{"compound": "La₃Mg₃Ni₂Au", "space_group": "P-6, #174", "system": "(11-21) facet, spin polarization neglected", "method": "DFT-r2SCAN", "surface energy per unit area [J/m2]": 0.93}
{"compound": "Li₂CuP", "space_group": "P6₃/mmc, #194", "system": "(0001) facet", "method": "DFT-r2SCAN", "surface energy per unit area [J/m2]": 0.45}
{"compound": "TlHfSe₂", "space_group": "P-3m1, #164", "system": "(0001) facet", "method": "r²SCAN+rVV10", "surface energy per unit area [J/m2]": 0.38}
{"compound": "CsNaPd₄As₄", "space_group": "Pmc2₁, #26", "system": "(100) facet, alternative termination", "method": "DFT-r2SCAN", "surface energy per unit area [J/m2]": 0.38}
{"compound": "BaIr2Al2", "space_group": "P4/nmm", "system": "(001) surface", "method": "DFT-r2SCAN", "surface energy per unit area [J/m2]": 0.18}
{"compound": "BaCuAs", "space_group": "P6₃/mmc, #194", "system": "(10-11) facet", "method": "DFT-r2SCAN", "surface energy per unit area [J/m2]": 0.69}
{"compound": "BeWN₂", "space_group": "P6₃mc, #186", "system": "(10-13) facet", "method": "DFT-r2SCAN", "remark": "may be polar", "surface energy per unit area [J/m2]": 2.94}
{"compound": "AuGa", "space_group": "Pnma, #62", "system": "(011) facet", "method": "DFT-r2SCAN", "surface energy per unit area [J/m2]": 0.76}
{"compound": "CsIrSn", "space_group": "P4/nmm, #129", "system": "(001) facet", "method": "DFT-PBE", "surface energy per unit area [J/m2]": 0.03}
{"compound": "CaPdSb", "space_group": "F-43m, #216", "system": "(110) facet", "method": "DFT-r2SCAN", "surface energy per unit area [J/m2]": 0.77}
{"compound": "BaCa₂Mg₃Si₃", "space_group": "P4/nmm, #129", "system": "(001) facet", "method": "DFT-PBE", "surface energy per unit area [J/m2]": 0.21}
{"compound": "CsLaAu₄", "space_group": "P6/mmm, #191", "system": "(0001) facet", "method": "DFT-r2SCAN", "surface energy per unit area [J/m2]": 0.32}
{"compound": "Ba₂Sr₂Cu₁₃", "space_group": "R-3m, #166", "system": "(0001) facet", "method": "DFT-PBE", "surface energy per unit area [J/m2]": 0.12}
{"compound": "ZrVGe", "space_group": "I4/mmm, #139", "system": "(001) facet", "method": "DFT-r2SCAN", "surface energy per unit area [J/m2]": 1.84}
{"compound": "LaH3", "space_group": "Fm-3m", "system": "(110) surface", "method": "DFT-PBE", "surface energy per unit area [J/m2]": 0.73}
{"compound": "La4NiN", "space_group": "Cmc21", "system": "(001) surface", "method": "DFT-r2SCAN", "surface energy per unit area [J/m2]": 0.66}